{"formula": "Ac1 Fr1 Po2", "sg": "P6₃/mmc, No. 194", "xc": "hybrid DFT (HSE06)", "theoretical energy gap [eV]": 2.28}
{"formula": "germanium disulfide (GeS₂)", "sg": "P3₁21, No. 152", "xc": "DFT (r2SCAN)", "theoretical energy gap [eV]": 2.30, "lab value": "GeS2 (amorphous): optical gap 3.15 eV"}
{"formula": "Cr1 O4 Rh1 Zn1", "sg": "Imma, No. 74", "xc": "r²SCAN+U", "theoretical energy gap [eV]": 1.49}
{"formula": "Ti3Te7", "sg": "P21/m", "xc": "r²SCAN+rVV10", "theoretical energy gap [eV]": 0.00}